DFT results

[r²SCAN+rVV10 shifted to the HSE06 gap] K4BiNp3S8 (space group No. 166): refractive index for 589 nm light polarised normal to the c axis = 2.49, refractive index at 589 nm for light polarized along c = 2.40
[r²SCAN shifted to the HSE06 gap] Ba3CdTa2O9 (space group No. 164): refractive index for 589 nm light polarised normal to the c axis = 2.08, refractive index at 589 nm for light polarized along c = 2.07
[r²SCAN shifted to the HSE06 gap] SrAg2F6 (space group No. 11): n(589 nm) at 35° from c = 1.62, n (E ∥ b, λ = 589 nm) = 1.93, refractive index at 589 nm in a direction 43° from the a axis = 2.12
[r²SCAN shifted to the HSE06 gap] AuInF6 (space group No. 92): refractive index for 589 nm light polarised normal to the c axis = 1.65, refractive index at 589 nm for light polarized along c = 1.74
[r²SCAN+U shifted to the HSE06 gap] alluaudite NaFe3(PO4)3: n(589 nm) at 7° from the b axis = 1.52, n(589 nm) at 12° from c = 1.64, refractive index at 589 nm for light polarized almost perpendicular to the bc plane = 1.92
[r²SCAN shifted to the HSE06 gap+SOC] LiCa2NpO6 (space group No. 146): refractive index for 589 nm light polarised normal to the c axis = 2.09, refractive index at 589 nm for light polarized along c = 2.05
[r²SCAN+rVV10 shifted to the HSE06 gap] LaYTe3 (space group No. 62): a-axis refractive index at 589 nm = 3.75, n (E ∥ b, λ = 589 nm) = 3.72, refractive index at 589 nm for light polarized along c = 3.67
[r²SCAN+rVV10 shifted to the HSE06 gap] C2H10AlB5N2O10 (space group Pc): n (E ∥ b, λ = 589 nm) = 1.52, refractive index at 589 nm for light polarized along c = 1.53, refractive index n at 589 nm for polarisation normal to (100) = 1.55
[r²SCAN+U shifted to the HSE06 gap] Sr3CoPtO6 (space group No. 15): n (E ∥ b, λ = 589 nm) = 2.08, n(589 nm) at 34° from c = 2.08, refractive index at 589 nm in a direction 37° from the a axis = 2.18
[r²SCAN+rVV10 shifted to the HSE06 gap] RbBr2Cl (space group No. 160): refractive index for 589 nm light polarised normal to the c axis = 1.67, refractive index at 589 nm for light polarized along c = 2.77
[r²SCAN+rVV10 shifted to the HSE06 gap] CaGaSb (space group No. 62): a-axis refractive index at 589 nm = 4.25, n (E ∥ b, λ = 589 nm) = 5.20, refractive index at 589 nm for light polarized along c = 4.67
[r²SCAN shifted to the HSE06 gap] CeHf3O8 (space group No. 2): n(589 nm) at 28° from the b axis = 2.14, refractive index at 589 nm in a direction 52° from the a axis = 2.19, n(589 nm) at 44° from c = 2.21
[r²SCAN shifted to the HSE06 gap] Sr3MgGe2O8 (space group P-3m1): refractive index for 589 nm light polarised normal to the c axis = 1.77, refractive index at 589 nm for light polarized along c = 1.83
[r²SCAN+rVV10 shifted to the HSE06 gap] C2H8N10O2 (space group No. 14): refractive index at 589 nm in a direction 26° from the a axis = 1.53, n(589 nm) at 15° from c = 1.99, n (E ∥ b, λ = 589 nm) = 2.00
[r²SCAN+U+rVV10 shifted to the HSE06 gap] Hg3VSe2F6 (space group C2/m): refractive index n for 589 nm light polarised almost normal to the a–b plane = 2.09, refractive index at 589 nm in a direction 9° from the a axis = 2.14, n (E ∥ b, λ = 589 nm) = 2.15
[r²SCAN shifted to the HSE06 gap] Ag2Sc2PaS6 (space group C2/m): n(589 nm) at 27° from c = 2.08, refractive index at 589 nm in a direction 19° from the a axis = 2.38, n (E ∥ b, λ = 589 nm) = 2.44
[r²SCAN shifted to the HSE06 gap+SOC] YBiSe3 (space group No. 11): n (E ∥ b, λ = 589 nm) = 3.47, refractive index at 589 nm in a direction 39° from the a axis = 3.43, n(589 nm) at 50° from c = 3.80
[r²SCAN+rVV10 shifted to the HSE06 gap] Cs2La2HfSe6 (space group No. 12): refractive index along c* at a wavelength of 589 nm = 2.32, a-axis refractive index at 589 nm = 2.55, n (E ∥ b, λ = 589 nm) = 2.56
[r²SCAN+rVV10 shifted to the HSE06 gap] Rb2SiTe3 (space group No. 12): n (E ∥ b, λ = 589 nm) = 2.30, refractive index at 589 nm in a direction 20° from the a axis = 2.47, n(589 nm) at 14° from c = 2.51
[r²SCAN+U+rVV10 shifted to the HSE06 gap] NaTlMoCl6 (space group No. 163): refractive index for 589 nm light polarised normal to the c axis = 1.99, refractive index at 589 nm for light polarized along c = 2.08
[r²SCAN shifted to the HSE06 gap] GdAgSeS (space group No. 4): refractive index at 589 nm for light polarized almost perpendicular to the bc plane = 2.92, n (E ∥ b, λ = 589 nm) = 3.00, n(589 nm) at 6° from c = 3.00
[r²SCAN shifted to the HSE06 gap] La4Hf3O12 (space group No. 2): n(589 nm) at 49° from the b axis = 2.02, n(589 nm) at 42° from c = 2.05, n(589 nm) at 47° from the b axis = 2.06
[r²SCAN shifted to the HSE06 gap] TlNbV2O8 (space group No. 62): a-axis refractive index at 589 nm = 2.27, n (E ∥ b, λ = 589 nm) = 2.26, refractive index at 589 nm for light polarized along c = 2.30
[r²SCAN+rVV10 shifted to the HSE06 gap] K2OsO2Br4 (space group I4/mmm): refractive index for 589 nm light polarised normal to the c axis = 2.06, refractive index at 589 nm for light polarized along c = 2.19
[r²SCAN shifted to the HSE06 gap] KLiInF5 (space group C2/c): n(589 nm) at 11° from c = 1.39, refractive index at 589 nm in a direction 34° from the a axis = 1.40, n (E ∥ b, λ = 589 nm) = 1.41
[r²SCAN+rVV10 shifted to the HSE06 gap] C12H19BO3 (space group No. 2): n(589 nm) at 50° from c = 1.54, refractive index at 589 nm in a direction 30° from the a axis = 1.74, n(589 nm) at 45° from the b axis = 1.83
[r²SCAN shifted to the HSE06 gap+SOC] Pb3Bi2Se6 (space group R-3m): refractive index for 589 nm light polarised normal to the c axis = 4.98, refractive index at 589 nm for light polarized along c = 5.10
[r²SCAN+rVV10 shifted to the HSE06 gap] W3MoTe2Se6 (space group No. 187): refractive index for 589 nm light polarised normal to the c axis = 4.47, refractive index at 589 nm for light polarized along c = 3.46
[r²SCAN+U shifted to the HSE06 gap] Mn2NbV3O12 (space group No. 1): n(589 nm) at 41° from the b axis = 2.41, n(589 nm) at 41° from c = 2.45, refractive index at 589 nm in a direction 27° from the a axis = 2.76
[r²SCAN+rVV10 shifted to the HSE06 gap] Na2MgTe2 (space group Ibam): a-axis refractive index at 589 nm = 2.40, n (E ∥ b, λ = 589 nm) = 2.35, refractive index at 589 nm for light polarized along c = 2.41
[r²SCAN+rVV10 shifted to the HSE06 gap] Pb2Te3 (space group No. 15): refractive index at 589 nm in a direction 52° from the a axis = 4.89, n(589 nm) at 34° from c = 5.28, n (E ∥ b, λ = 589 nm) = 5.67
[r²SCAN shifted to the HSE06 gap] Sc3O3N (space group No. 11): refractive index along c* at a wavelength of 589 nm = 2.25, a-axis refractive index at 589 nm = 2.39, n (E ∥ b, λ = 589 nm) = 2.39